DFT results

Calculations on K2MgBrClI2 in Immm with DFT-LDA yield an average volume per atom of 30.8 Å³/atom.

With rVV10, we obtain for AsSeCl in C2/m (at 1 GPa) a theoretical Eg (direct) of 1.315 eV.

Calculations on Cu2ZnSnS4 in P-42m (-2.4% biaxial strain in the (001) plane) with v2-sregTM yield a theoretical band gap of 0.18 eV.

With HSE06 hybrid DFT, we obtain for ordered Sn0.5Ge0.25Si0.25 in P-6m2 a theoretical band gap of 0.40 eV.

With SevenNet-0 (machine-learned potential), we obtain for Cd2Pt3Si in R-3m a G_VRH of 21.18 GPa, a Young's modulus (Voigt–Reuss–Hill average) of 60.79 GPa, a C11 of 201.7 GPa, a C12 of 140.8 GPa, a C13 of 120.7 GPa and a C33 of 232.6 GPa.

Calculations on LaNbGe in P4/nmm with HSE06 hybrid DFT yield a density of states N(E) averaged over approximately EF ± 0.2 eV of 0.617 states/eV per atom.

Calculations on LiSmS2 in R-3m (+2.25% shear strain between [0001] and [11-20]) with SevenNet-0 (machine-learned potential) yield a wavenumber of the lowest-lying optical phonon at the Brillouin zone centre (negative if imaginary) of 69.33 1/cm.

With SevenNet-0 (machine-learned potential), we obtain for Cu5In in P-62m a wavenumber of the lowest-lying optical phonon at the Brillouin zone centre (negative if imaginary) of 89.59 1/cm.